Calculated properties

Compound, System, Theory, Remark, Result
an isolated pair of neutral Sn and I atoms, lowest electronic state found, scalar-relativistic r²SCAN, -, energy difference ΔE between the second-lowest and lowest electronic configurations found at a separation of 0.35 Å 0.12 eV; energy difference ΔE between the second-lowest and lowest electronic configurations found at a separation of 0.4 Å 0.77 eV; energy difference ΔE between the second-lowest and lowest electronic configurations found at a separation of 0.6 Å 0.64 eV; energy difference ΔE between the second-lowest and lowest electronic configurations found at a separation of 0.7 Å 0.25 eV; energy difference ΔE between the second-lowest and lowest electronic configurations found at a separation of 0.8 Å 0.02 eV; energy difference ΔE between the second-lowest and lowest electronic configurations found at a separation of 0.9 Å 0.04 eV
"hydroxylated (-111) surface of monoclinic ZrO2, with 4.5 bridging OH groups per nm²", "reaction Ru(dmbd)(CO)3 → RuC9H10O3* (in which its C bonds to the surface's O; Ru(dmbd)(CO)3 = tricarbonyl(2,3-dimethylbutadiene)ruthenium), 1.33 nm² cell", optB88-vdW//r²SCAN+rVV10, not checked against measurements, "reaction energy before product desorption, relative to the separated reactants, with the surface annealed -0.61 eV"
N on O's site in amorphous In-Zn oxide (In:Zn = 2:1), "at an O site originally bonded to In at 2.04 Å, In at 2.05 Å, In at 2.11 Å, Fermi level at the conduction band minimum, against ½N2 and ½O2", DD-PBE0, "a learned potential made the glass; not checked against measurements, and a related check on crystals missed; one site in one model", formation energy in charge state -1 4.02 eV
formation of cyclo[CH2CH2CH2CH2CH2CH]* and H* from cyclo[CH2CH2CH2CH2CH2CH2]* on the Ir(211) facet, -, optB88-vdW//rev-vdW-DF2, not checked against measurements, reaction energy at infinite separation of the adsorbed species -0.52 eV
gamma-zirconium monohydride, r2SCAN structure, hybrid DFT (HSE06), -, "ρλ along the a axis at constant λ 28.7 ×10⁻¹⁶ Ω m²; c-axis ρ₀λ figure of merit in the constant-mean-free-path approximation 9.19 ×10⁻¹⁶ Ω m²; ρλ product (constant mean free path, from the direction-averaged conductivity) 16.8 ×10⁻¹⁶ Ω m²"
formation of Cl* and H* from HCl* on the Ru/Si-terminated (110) slab of RuSi in its CsCl-type phase, -, harmonic transition-state theory on r²SCAN+rVV10//rev-vdW-DF2, the same calculation in rev-vdW-DF2 missed its lab check on barriers, "log10 of the forward rate constant in s⁻¹ at 200 °C 11.7; log10 of the forward rate constant in s⁻¹ at 300 °C 11.7; log10 of the forward rate constant in s⁻¹ at 400 °C 11.8; log10 of the site-normalized backward rate constant in s⁻¹ at unit coverages, 300 °C 5.6; log10 of the reactive sticking coefficient at 300 °C -0.2"
amorphous InGaZnO_x (In/Ga/Zn molar ratio 2/3/1), "In atom (neighbours O at 2.08, 2.09, 2.16 and 2.22 Å; nearest metal Ga at 2.95 Å; 2.04 Å from the defect) with the most spin in its sphere at an O vacancy (charge +1; the missing O was bonded to 3 In; nearest metals In at 2.0 Å, In at 2.1 Å, In at 2.5 Å, Zn at 3.4 Å and Ga at 3.5 Å)", DFT (r2SCAN), a learned potential made the glass; this form is never the stable one in HSE06, s-projected atomic spin population (PAW sphere) 0.083 electrons; p-orbital spin population in the atom's PAW sphere 0.056 electrons; local d spin magnetization in the PAW sphere 0.007 electrons
"3L MoSe2/WSe2/WSe2 (bottom → top, AbA CaC AbA)", "sites lettered from the bottom, anions in capitals, strained to a common lattice", rev-vdW-DF2 with spin-orbit coupling, not checked against measurements, "absolute K-point VBM position (referenced to the vacuum above) -5.083 eV; VBM weight on layer 1 from the bottom 0.00 %; VBM weight on layer 2 from the bottom 1 %; VBM weight on layer 3 from the bottom 99 %; EC − E_vac,top at 0.56 of the Γ→K path -4.144 eV; layer-resolved CBM weight (layer 1, numbered bottom to top) 38 %"
cyclo[CH(SiI3)CHCHCHCH] adsorbed on Si-terminated CoSi2(111), -, detailed balance with unit sticking on r²SCAN+rVV10//rev-vdW-DF2, the same calculation in rev-vdW-DF2 missed its lab check on binding energies, "desorption rate constant at 200 °C, log10(k/s⁻¹) 6.4; desorption rate constant at 300 °C, log10(k/s⁻¹) 8.8; desorption rate constant at 400 °C, log10(k/s⁻¹) 10.3"
Mg-doped polar orthorhombic HfO2 (Pca2₁) with Mg on 9.38% of cation sites and charge-compensating vacancies on 4.69% of O sites, "stress-free, one quasi-random Hf29Mg3O61 cell, single domain, axis 1 the long one and 3 along the polarization as counted from fluorite", hybrid DFT (HSE06), "not checked against measurements; uncertain, as one strain is very soft", piezoelectric coefficient d31 1.0 pm/V; piezoelectric coefficient d32 -1.9 pm/V; piezoelectric coefficient d15 2.6 pm/V; piezoelectric coefficient d24 14.0 pm/V
gaseous TaHCl3, name: trichlorohydridotantalum, binary-encounter-Bethe (BEB) theory on Hartree-Fock orbitals with an ωB97M-V threshold, not checked against measurements; Hartree-Fock's electronic state may differ from DFT's, total electron ionization (EI) cross-section maximum 13.5 Å²; electron energy at which the ionization cross section peaks 71 eV
bare (110)-oriented tantalum surface, "ordered monolayer of the thiol C12H26S (R-SH → RS* + ½ H2, R = dodecyl), 5.21 molecules per nm², 2 per cell", optB88-vdW on rev-vdW-DF2 geometries, not checked against measurements; noisy by about 0.05 eV, surface work function prior to functionalisation 4.99 eV